Calculated properties

Q: What does non-SCC DFTB (tight binding) give for fluorite-type silica (Fm3̄m)?
A: The relative energy E_rel (reference: Cc structure) is 1589 meV per atom.